Crystal, Symmetry, System, Method, Result
monoclinic Re2S3Te, Pm, -, HSE06+D3(BJ), formation energy per atom -0.41 eV atom⁻¹
Ga3BP3Sb, Amm2, -, AK13, hole conductivity effective mass (directional harmonic mean) 0.247 m0
FeNi3Al4, P4/mmm, -, rev-vdW-DF2, atomic volume 11.8 Å^3/atom
trigonal NiIr2, P-3m1, -1% uniaxial deformation along [11-20], MACE-MPA-0 (machine-learned potential), atomic volume 13.4 Å^3/atom